With r2SCAN+rVV10, we obtain for a free-standing (101) film of 8 cation layers cut from polar orthorhombic (Pca21) HfO2 (polar axis c, with 1 H2O taken up on each face and 1 × (H⁺ taken off on the positive face and H⁺ added on the negative face) per 36 Å² cell) (remark: not checked against measurements; sensitive to the arrangement of H) a vacuum level step across the film (positive-polarization side minus negative-polarization side) of -0.26 eV and an IP − IP_bare (each from the bulk valence band edge and averaged over both faces) of -0.28 eV.
Calculations on a Pca2_1 Hf0.5Zr0.5O2 (011) slab in vacuum (8 cation layers) (polar along c, Hf and Zr ordered in alternate layers, positive face carrying 1 extra NH2⁻ and negative face 1 extra H⁺ per 37 Å²) with HSE06 on r2SCAN+rVV10 geometries (remark: not checked against measurements; sensitive to the arrangement of H) yield a vacuum level step across the film (positive-polarization side minus negative-polarization side) of 1.09 eV.